formula; case; functional; remark; bond dissociation energy (BDE) at 0 K [eV]
the gas-phase dissociation FeH(CO) → FeH + CO; -; B2GP-PLYP-D3(BJ)//ωB97X-D3(BJ); "not checked against measurements; spin-contaminated"; 1.94
gas-phase dissociation MoOCl(NEt2) → MoO(NEt2) + Cl; -; ωB97M-V//ωB97X-D3(BJ); "not checked against measurements; a ground state's spin is unsure"; 4.49
gas-phase dissociation Rh(acac)(C2H4) → Rh(acac) + C2H4; acac: acetylacetonato; PBE0-D3(BJ)//ωB97X-D3(BJ); "not checked against measurements; a ground state's spin is unsure"; 1.94
reaction SnF(OH)(g) → SnF(g) + OH(g); -; CCSD(T)//ωB97X-D3(BJ); not checked against measurements; 4.17